DD-r2SCAN run on monoclinic HfO2 (P21/c), Sr on Hf's site next to a vacancy of O, on the O site with 3 Hf neighbours at a mean 2.08 Å, net spin 0 μB at charge +2 and 1 μB at charge +1, in a metastable form at charge +2 (remark: may be a broken-symmetry spin state; one charge is never the lowest (negative U); the host also self-traps holes; such values missed their lab check) finished: vertical photoionization energy (hole release from charge +2) = 2.30 eV
HSE06 run on quartz (silica) (P3_221), Al–vacancy defect pair (Al(Si)–V(O)), net magnetization 0 μB (q = +1), 1 μB (q = 0), metastable geometry for q = 0 (remark: one charge is never the lowest (negative U); such energies were too low in their lab check) finished: vertical photoionization energy (electron release from charge 0) = 3.83 eV, vertical emission energy if radiative (hole capture at charge 0) = 4.00 eV
HSE06 run on ordered Hf0.5Zr0.5O2 (Pc), F–H defect pair (F(O)–H(i)), O site, 1 Hf + 2 Zr neighbours at a mean 2.11 Å, net moment 1 μB at charge -1 and 0 μB at charge -2 (remark: one charge is never the lowest (negative U); such energies were too low in their lab check) finished: vertical photoionization energy (electron release from charge -2) = 1.95 eV
HSE06 run on 4H-SiC (P63mc), Si on C's site next to a vacancy of C, on the quasi-cubic site of C and the quasi-cubic site of C, net spin 1 μB at charge -1 and 0 μB at charge -2 (remark: the same atoms are lower as another defect; it has rearranged away from the named sites; such energies were too low in their lab check) finished: vertical photoionization energy (electron release from charge -2) = 0.88 eV, vertical emission energy if radiative (hole capture at charge -2) = 2.26 eV
HSE06 run on monoclinic zirconia (P2_1/c), Cu dopant on a Zr site (Cu(Zr)), overall spin moment 1 μB when the defect charge is 0, 0 μB when it is -1 (remark: the spin is unsure; a lower electronic state was found; the host also self-traps holes; such energies were too low in their lab check) finished: vertical photoionization energy (hole release from charge 0) = 2.58 eV
HSE06 run on beta-gallium oxide, K dopant on a Ga site (K(Ga)), Ga site surrounded by 4 O atoms averaging 1.84 Å away, m_tot(q = +2) = 4 μB, m_tot(q = +1) = 3 μB, q = +1 not in its ground-state configuration (remark: the same atoms are lower as another defect; the spin is unsure; the host also self-traps holes; such energies were too low in their lab check) finished: vertical photoionization energy (hole release from charge +2) = 1.56 eV
HSE06 run on bixbyite In2O3 (Ia-3), interstitial N, net spin 2 μB at charge +1 and 1 μB at charge 0 (remark: such energies were too low in their lab check) finished: vertical photoionization energy (electron release from charge 0) = 1.53 eV
HISS run on anatase titanium dioxide (I4_1/amd), Ti monovacancy (V(Ti)), net magnetization 1 μB (q = -1), 0 μB (q = -2), metastable geometry for q = -2 (remark: one charge is never the lowest (negative U); such values missed their lab check) finished: vertical photoionization energy (electron release from charge -2) = 3.28 eV